Simulation summary

Task: estimate the r2SCAN+rVV10 result for CsNaMg2SbAs [Imm2] (remark: doubtful: it includes the strain energy of another functional's geometry).
Answer: alloy formation enthalpy from the P4mm parent compounds CsNaMg2Sb2 and CsNaMg2As2 7.517 meV per atom